DFT results

* low-density non-crystalline InGaZnO₄ (mass density 5.24 g/cm³), O atom (neighbours Ga at 1.86 Å (which has 3 O), Ga at 1.88 Å (4 O), In at 2.24 Å (6 O); 3.08 Å from the defect) at an O vacancy (charge +1; the missing O was bonded to 1 Ga and 2 Zn; nearest metals Ga at 1.9 Å, Zn at 2.3 Å, Zn at 2.3 Å, Zn at 3.1 Å and In at 3.7 Å): LAK on r2SCAN geometries (remark: a learned potential made the glass; this form is never the stable one in HSE06) site-projected s spin magnetisation (PAW sphere) 0.009 electrons, on-site p spin magnetisation within the PAW radius 0.046 electrons